Simulation summary

Formula & Symmetry & Functional & Mean atomic volume [Å^3/atom] \\
\hline
hafnium tritelluride & P2$_{1}$/m, no. 11 & r2SCAN+rVV10 & 29.1 \\
Au1 Gd2 Ge6 & C2/m, no. 12 & r²SCAN & 20.6 \\